- alpha-quartz SiO2, (O_{i} + As_{Si}) complex, charge 0, spin 1/2, about C1 symmetry, nucleus: O with 1 Si at 1.61 Å and 1 As at 1.75 Å, 2.4 Å from the atom with the most spin: r2SCAN on HSE06 geometries (remark: in a test radical the isotropic part was over 25% off the all-electron value) isotropic ¹⁷O hyperfine coupling a -6.86 MHz, axial ¹⁷O hyperfine coupling b (A∥ = a + 2b) -8.27 MHz